Task: estimate the result of a mean-field microkinetic model on r2SCAN+rVV10//rev-vdW-DF2 (worse than guessing on published processes) for thermal ALD of RhSi on Si-terminated MnP-type RhSi(011) (b < a < c) using CpRh(C2H4)2 followed by SiH2I2 (doses: 10 Pa for 2 s then 100 Pa for 10 s, with 5 s purges) (remark: this model missed its lab check; the model has no sink for the precursor's carbon, so any that stays limits growth; some by-products' volatility is assumed; no growth of RhSi, with solid C favoured; that may be false, as this functional puts deposition too far uphill).
Answer: net Rh growth per cycle (200 °C) 0.00 atoms/nm² and net Si growth per cycle (200 °C) 0.00 atoms/nm²

Q: What does G0W0@ωB97X-D3(BJ)//ωB97X-D3(BJ) give for gaseous SH(OEt) (name: ethoxohydridosulfur)?
A: The binding energy of occupied level 7 (counted from the highest, with levels of like energy grouped) is 15.0 eV, the binding energy of occupied level 8 (counted from the highest, with levels of like energy grouped) is 16.6 eV and the binding energy of occupied level 9 (counted from the highest, with levels of like energy grouped) is 17.2 eV.

Q: What does TASK give for As on Ga's site near the interface of Al2O3 on As-terminated In0.5Ga0.5As(001) (5.4 Å into the In0.5Ga0.5As from interface 2, the lower As-terminated (001) face of In0.5Ga0.5As against Al2O3, at a site bonded to 4 As) (remark: one site in one model; one charge is only metastable; not converged with the cell's size; the same calculation in HSE06 missed its lab check)?
A: The transition level above valence band of In0.5Ga0.5As (0/-2) is 0.86 eV.

Q: What does RPBE on r2SCAN geometries give for Fe migration by the vacancy mechanism in MoP [P-6m2] (on Mo's site, paired with a vacancy of Mo) (remark: not checked against measurements; activation energies built on it missed their lab check)?
A: The migration barrier (within the (001) plane) is 3.65 eV, the upper bound on the migration barrier (in all three dimensions) is 4.96 eV and the top of the highest hop in which the guest moves (above the lowest guest-vacancy pair) is 1.61 eV.

Task: estimate the r2SCAN+rVV10 result for the reaction Si-O + HBr → Si-Br + H-O of one molecule with one Si-O bond in non-crystalline SiO2 with 1 mol of OH per 6 mol of Si (simulation cell Si36O75H6) (at one 1.59 Å bond picked as typical, with the attacked Si bonded to 4 O, and the leaving O to 2 Si at an angle of 172° to the bond) (remark: not checked against measurements; the glass is a bond-switching model).
Answer: energy of the molecule beside the bond before it reacts (relative to the free gas and the empty glass) 0.46 eV

Task: estimate the LAK on r2SCAN geometries result for a Ga atom (bonded to 4 O; 3.45 Å from the defect) at interstitial H (charge +1; as a hydroxyl; nearest metals Ga at 2.5 Å, Zn at 2.5 Å, Zn at 2.8 Å, Ga at 3.0 Å and Zn at 3.3 Å) in amorphous Ga-Zn oxide (Ga:Zn = 1:2) (remark: such values missed their lab check; a learned potential made the glass; includes a lasting rearrangement of the glass).
Answer: quadrupole coupling C_Q of ⁷¹Ga 18.3 MHz

Task: estimate the DD-RSH-CAM result for Ga-site B in luzonite Ga3AlAs4 [P-43m, no. 215] (an ordered alloy).
Answer: only stable charge 0.00 e

Q: What does LAK on r2SCAN geometries give for a Ga atom (bonded to 4 O at 1.80 to 1.90 Å) (the higher in coupling of 2 such) in amorphous oxide of In and Ga in the atomic ratio 2:1 (defect-free, quenched sample 4) (remark: such values missed their lab check; a learned potential made the glass)?
A: The quadrupole coupling C_Q of ⁷¹Ga is 22.8 MHz.

Q: What does RPBE//r2SCAN+rVV10 give for the reaction Si-H* + FeCp2 → Si-Fe(C5H5)* + CpH (ligand exchange on a hydrogen-ended surface) on H-terminated Si(100)-(2×1) with one H per dimer atom (1.18 nm² cell) (remark: not checked against measurements; a spin crossing wasn't calculated; its electronic state is in doubt)?
A: The overall barrier (largest rise from any state to a later one, desorption included) is 2.97 eV.

Task: estimate the r2SCAN+rVV10 result for one Nb atom on free-standing monolayer 1T-SnS2 with one S vacancy in the upper face (where it lands from above) (remark: this method missed its lab check).
Answer: height above the sheet's mid-plane 2.06 Å

Task: estimate the rev-vdW-DF2//r2SCAN+rVV10 result for the reaction Si-H* + Si2Cl6 → Si-Si(SiCl3)Cl2* + HCl (ligand exchange on a hydrogen-ended surface; SiCl3 = trichlorosilyl) on H-terminated Si0.5Ge0.5(100)-(2×1) with one H per dimer atom (1.22 nm² cell) (remark: not checked against measurements; one random arrangement of the alloy).
Answer: adsorption energy before reaction (negative if bound) -0.45 eV, reaction energy (from the separated reactants to the separated products) 0.29 eV, reaction energy (from the separated reactants to the separated products, at the best site found) 0.19 eV, reaction energy (from the separated reactants to the adsorbed products, before desorption) 0.28 eV and desorption energy of the gaseous product 0.01 eV

Task: estimate the HSE06 ΔSCF on r2SCAN+rVV10 geometries result for a C atom (in C5HF6O2; bonded to 3 F and C; C-F 1.32 to 1.41 Å, C-C 1.56 Å) of reacted hexafluoroacetylacetone (enol) (split into C5HF6O2 (on Hf and O) and H (on O)) on clean (001)-oriented monoclinic HfO2 surface (coverage 0.95 per nm²) (remark: its lab check passed, but had no case like this; the surface is metastable, as it has a lower form; other products may be lower; less sure, as electrons probably drifted into a level that the hole pulls down).
Answer: core-level C 1s binding energy (from the vacuum level of the adsorbate-free surface, calibrated to one measured line) 297.53 eV

Q: What does RPBE ΔSCF on r2SCAN+rVV10 geometries give for an N atom (bonded to 2 H and C, and to W of the surface) of intact adsorbed BuNH2 on clean W(110) (coverage 0.88 per nm²) (remark: not checked against measurements)?
A: The core-level N 1s binding-energy shift (relative to N bonded to 2 H and C in gaseous BuNH2, after adding the adsorbate-free surface's work function) is -0.01 eV.

Q: What does r2SCAN+rVV10//rev-vdW-DF2 give for Mo(CH2CHCHCH2)3 adsorbed on Mo(110) precovered with 1.7 CH2CHCHCH2 per nm² (1.75 nm² cell) (remark: the same calculation in rev-vdW-DF2 missed its lab check on clean surfaces)?
A: The adsorption energy (negative if bound) is -4.41 eV.

Q: What does r2SCAN+rVV10//rev-vdW-DF2 give for Al(CH3)3(ads) on Ni2Al3(10-11) with Al termination (remark: the same calculation in rev-vdW-DF2 missed its lab check on binding energies; some starts fell apart, so it may be short-lived)?
A: The harmonic free energy of adsorption at 10 Pa (200 °C) is 0.03 eV, the harmonic free energy of adsorption at 10 Pa (300 °C) is 0.29 eV and the harmonic free energy of adsorption at 10 Pa (400 °C) is 0.56 eV.

Q: What does r²SCAN give for an In atom (bonded to 5 O; 3.96 Å from the defect) at an O vacancy holding one H (charge +1; as H on metal; the missing O was bonded to 3 In and 1 Ga; nearest metals Ga at 1.9 Å, In at 2.1 Å, In at 2.3 Å, In at 2.7 Å and In at 3.6 Å) in amorphous oxide of In and Ga in the atomic ratio 1:2 (remark: such values missed their lab check, which had only other elements; a learned potential made the glass)?
A: The quadrupole coupling C_Q of ¹¹⁵In is 206 MHz and the field-gradient asymmetry η is 0.74.